bixbyite-phase Y2O3 (111) surface after fluorination (3.1 × 10¹⁴ bridging F atoms/cm²), surface Y atom (bonded to 5 O, and to F of the adsorbate; 1.5 Å below the adsorbate-free surface's top heavy atom) beside reacted hexafluoroacetylacetone (enol) (split into C5HF6O2 (on Y) and H (on O)), at a coverage of 0.52/nm² by HSE06 ΔSCF on r2SCAN+rVV10 geometries (remark: its lab check passed, but had no case like this; its calibration, in a metal, may not carry over; other products may be lower; less sure for a transition metal in a compound) => Y 3d5/2 core-level binding energy (CLBE, from the surface's pre-adsorption vacuum level, aligned to one measured peak) 161.47 eV